Simulation summary

Within PBE0-D3(BJ) on r2SCAN+rVV10 geometries, the reaction Hf-O + H2O → Hf-OH + H-O of one molecule with one Hf-O bond in Hf₂Si₂O₅N₂ in non-crystalline form (at one 1.89 Å bond picked as typical, with the attacked Hf bonded to 3 O and 2 N, and the leaving O to 1 Si and 1 Hf at an angle of 157° to the bond) (remark: the same calculation in r2SCAN+rVV10 missed its lab check on reaction energies; a learned potential made the glass; the search is unsure in glasses with a metal; the attacked bond doesn't fully break) is found to have an energy change on reaction, starting from the free gas and the gas-free glass (negative when favoured) of 0.45 eV.
A substitutional Be impurity at the Cu site in cubic Cu₂O (red copper oxide) in Pn3̄m was studied in r2SCAN with HSE06 band edges (remark: this method missed its lab check), where its highest thermodynamically stable charge state equals 1 e and its lowest stable defect charge state equals -1 e.
Within r2SCAN+rVV10, the reaction N-H* + Hf(OiPr)4 → N-Hf(OiPr)3* + iPrOH (Hf(OiPr)4 = tetraisopropoxohafnium) at a full inhibitor layer of acetic acid (bound by AcOH + NH2* → C2H3O2* + NH3; 4.3 per nm²), less one molecule per cell, on a-Si₃N₄ with 4.3 NH₂/nm² and 4.3 NH/nm² (1.16 nm² surface unit cell) (remark: not checked against measurements; crowded by its periodic images; its edge-sharing tetrahedra may be unusually reactive; one patch of a glass that a learned potential made; the slab has a lower form) is found to have a reaction barrier from the adsorbed state of 1.10 eV.
gas-phase CO⁺ formation via e⁻ + Co(CO)₂(NO)(PH₃) → Co(CO)(NO)(PH₃) + CO⁺ + 2e⁻ was studied in PBE0-D3(BJ)//ωB97X-D3(BJ) (remark: not checked against measurements), where its thermochemical onset at 0 K equals 15.48 eV.
Within transition-state theory on HSE06-D3(BJ)//r2SCAN+rVV10 with a ωB97M-V cluster correction, the reaction N-H* + Si2Cl6 → N-Si(SiCl3)Cl2* + HCl (first ligand exchange; SiCl3 = trichlorosilyl) on Si(100)-2×1 slab with one NH₂ on every dimer atom on one side of the row and one H on every dimer atom on the other (1.18 nm² surface cell) (remark: r2SCAN+rVV10 missed its lab check on barriers; the products lie above the transition state) is found to have a log_10 k(300 °C) for barrier crossing by the adsorbed reactant (k in s⁻¹) of 10.3 and a log_10 k(400 °C) for barrier crossing by the adsorbed reactant (k in s⁻¹) of 10.6.
Within RPBE//rev-vdW-DF2, atomic F adsorbed on Si-terminated Mo3Si(110) (remark: the same calculation in rev-vdW-DF2 missed its lab check) is found to have an adsorption energy E_ads (negative = bound) of -4.70 eV and a formation energy ΔEf with respect to gaseous HF and H₂ of -1.01 eV.
An In atom (with a share of the trapped electrons; neighbours O at 2.19, 2.19, 2.25, 2.25 and 2.28 Å; nearest metal Zn at 3.01 Å; 3.05 Å from the defect) at interstitial H (charge -1; as a hydroxyl; nearest metals Ga at 2.3 Å, Zn at 2.4 Å, Zn at 2.7 Å, Zn at 2.8 Å and In at 3.0 Å) in amorphous oxide with a metal composition of In:Ga:Zn = 1:3:6 was studied in HSE06 on r2SCAN geometries (remark: such values missed their lab check, which had only other elements; a learned potential made the glass; metals trap two of the electrons, and in HSE06 such forms are almost never as stable as charge +1), where its ¹¹⁵In quadrupolar coupling constant C_Q equals -84 MHz and its asymmetry parameter of the nuclear quadrupole interaction equals 0.55.
the gas-phase reaction S(OiPr)2 → S(OH)(OiPr) + propene was studied in CCSD(T)//PBE0-D3(BJ) (remark: not checked against measurements), where its one-step enthalpy of the transition state relative to the reactants at 298 K equals 228.9 kJ mol⁻¹.